We ran RPBE//r2SCAN+rVV10 on the reaction O-H* + Zr(NEtMe)4 → O-Zr(NEtMe)3* + HNEtMe (first ligand exchange) on amorphous InGaZnO4 with 6.9 × 10¹⁴ OH groups/cm² (simulation cell of area 1.16 nm²) (remark: not checked against measurements; one patch of a glass that a learned potential made) and found that its reaction energy (from the separated reactants to the separated products, at the best site found) is -0.45 eV.
We ran RPBE on Mn at the Σ13 (510)[001] symmetric tilt grain boundary in bcc Mo (one solute atom per 0.76 nm²) (remark: only its sign in r2SCAN was checked against measurements) and found that its Rice-Wang change in the work of separation per solute atom (negative if embrittling) (solute left where the cleavage finds it) is -0.37 eV.
We ran r²SCAN on an O atom (bonded to 3 Ga at 1.90 to 1.93 Å) in a-In-Ga-O (cation ratio In:Ga = 1:5) (quenched structure 5, no defects) (remark: such values missed their lab check; a learned potential made the glass) and found that its quadrupole coupling C_Q of ¹⁷O is 5.03 MHz and its field-gradient asymmetry η is 0.51.
When a C atom (bonded to N and 3 C; one of 2 alike) of intact adsorbed SiH2(NHtBu)2 on dehydrated amorphous SiO2 surface exposing strained silicon atoms and bearing 1.4 free OH groups per square nanometer (surface coverage 0.69 nm⁻²) is calculated with PBEsol ΔSCF on r2SCAN+rVV10 geometries (remark: not checked against measurements; one small patch, and a learned potential made the glass; the surface is metastable, as it has a lower form), the core-level C 1s binding-energy shift (relative to C bonded to N and 3 C in gaseous SiH2(NHtBu)2) is 0.96 eV.
We ran HSE06 on a pair made of a chlorine atom occupying an oxygen lattice site and a germanium atom occupying an aluminum lattice site in sapphire (aluminium oxide) (charge +1, spin 1/2, about C1 symmetry, nucleus: Cl with 3 Al at 2.12 to 2.25 Å and 1 Ge at 2.38 Å, part of the defect, 2.38 Å from the atom with the most spin) (remark: this charge is never the stable one) and found that its quadrupole coupling eQVzz/h of ³⁵Cl is 13.6 MHz, its field-gradient asymmetry η is 0.76, its net spin on the atom (in its Voronoi cell) is 0.067 electrons, its net s spin on the atom (in its PAW sphere) is 0.005 electrons, its net p spin on the atom (in its PAW sphere) is 0.036 electrons and its net d spin on the atom (in its PAW sphere) is 0.012 electrons.
We ran HSE06 at r2SCAN's lattice on a pair made of a magnesium atom occupying a gallium lattice site and a fluorine interstitial in gallium mononitride (charge 0, Cs symmetry, local vibrational mode: the 3rd highest of 6, mostly of atoms other than the defect's F and Mg) (remark: may lie within the host's longitudinal optical band) and found that its harmonic wavenumber is 750 cm-1.
We ran HSE06 (partly with r2SCAN force constants) + T-matrix and Boltzmann transport on S on O's site in α-Ga2O3 (R-3c) (neutral, 1e20 defects/cm³) (remark: the same calculation in r2SCAN missed its lab check) and found that its mean phonon-defect scattering rate (1.5 THz) is 1.4 ns⁻¹, its mean phonon-defect scattering rate (2 THz) is 5.8 ns⁻¹, its mean phonon-defect scattering rate (3 THz) is 110 ns⁻¹, its mean phonon-defect scattering rate (4 THz) is 89 ns⁻¹, its mean phonon-defect scattering rate (6 THz) is 80 ns⁻¹ and its mean phonon-defect scattering rate (8 THz) is 130 ns⁻¹.
We ran HSE06 on r2SCAN geometries on an O atom (bonded to 1 In and 2 Ga; 3.97 Å from the defect) at an O vacancy with one H 3.9 Å away (charge -1; as H on metal; the missing O was bonded to 1 In and 2 Ga; the metals nearest to the vacant site are In at 1.4 Å, Ga at 1.7 Å, Zn at 2.2 Å, Ga at 2.8 Å and Zn at 3.6 Å) in amorphous 1:2:1 indium-gallium-zinc oxide (remark: such values missed their lab check; a learned potential made the glass; metals trap two of the electrons, and in HSE06 such forms are almost never as stable as charge +1) and found that its quadrupole coupling C_Q of ¹⁷O is 4.89 MHz.
When antipolar orthorhombic Pbca Hf0.5Zr0.5O2 with a barium cation fraction of 6.25% and a compensating oxygen-vacancy concentration of 3.12% of O sites (-2% biaxial strain relative to the polar phase's (111) plane, lowest-energy orientation for this phase, one Hf15Zr15Ba2O62 SQS cell) is calculated with r2SCAN+rVV10 (remark: not checked against measurements), the energy relative to the polar Pca21 film is -38.3 meV per formula unit.
When O on P's site next to Zn on Ga's site in zinc-blende GaP (F-43m) (charge -1, spin 1/2, about Cs symmetry, nucleus: Zn with 1 O at 2.12 Å and 3 P at 2.38 to 2.40 Å, part of the defect, 3.61 Å from the atom with the most spin) is calculated with PBEsol on HSE06 geometries (remark: this charge is never the stable one), the quadrupole coupling eQVzz/h of ⁶⁷Zn is 9.46 MHz and the net spin on the atom (in its Voronoi cell) is 0.024 electrons.
We ran r²SCAN on ZnO (P63mc) with Pb on 1.39% of the Zn sites (5.9×10²⁰ cm⁻³) (periodic array of neutral dopants, at the undoped r2SCAN lattice, no spin-orbit coupling) (remark: not checked against measurements; the conduction band edge is ill-defined) and found that its shift on doping of the lowest level into which the conduction band edge splits is -0.858 eV, its spectral weight of the lowest level into which the conduction band edge splits is 31 %, its shift on doping of the second-lowest level into which the conduction band edge splits is 0.301 eV and its spectral weight of the second-lowest level into which the conduction band edge splits is 68 %.
We ran ωB97M-V with measured sublimation enthalpies and rev-vdW-DF2's formation energy of the solid on the reaction Al(CH3CH(CH2)CH3)3(g) + Ru(C6H6)(chd)(g) → RuAl(s) + 2 C6H6(g) + 3 CH3C(CH2)CH3(g) + 5/2 H2(g) (chd: 1,3-cyclohexadiene) (remark: this method missed its lab check) and found that its reaction enthalpy at 298 K is -0.60 eV.